{"compound": "CsKH2I4", "space_group": "I422", "system": "on the lattice of CsRbH2I4", "method": "HSE06", "computed smallest direct gap [eV]": 4.561}